First-principles data

crystal & space group & case & functional & remark & result \\
\hline
TaTi2SiC4 & P3m1 & at 4.5 GPa & r2SCAN & - & density of states within about 0.2 eV of the Fermi level 0.442 states/eV per atom \\
Heusler Co2MnSb & Fm-3m & at 3 GPa & SCAN+rVV10 & - & calculated band gap 0.00 eV \\
In4NAs3 & P3m1 & - & HSEsol & - & calculated band gap 0.00 eV \\
CsLiPdF6 & P312 & - & HSE06 & - & calculated band gap 4.69 eV \\
Li2Be2PSb & P4mm & - & PBEsol & without LO-TO splitting & top optical phonon 545 cm-1 \\
ZrSnPt3Se10 & P3m1 & - & r2SCAN+D3(BJ) & - & lattice constant a 3.755 Å; lattice constant c 28.04 Å; density 7.689 g/cm³; mean distance to the nearest neighbour 2.586 Å; shortest distance from Sn to its first shell of neighbours 2.690 Å; longest distance from Sn to its first shell of neighbours 2.696 Å \\
HfW2N & P4/nmm & - & PBEsol & - & volume 13.7 Å³/atom \\
AgCd2GaO4 & I-42m & - & PBEsol & - & energy of formation -1.10 eV/atom \\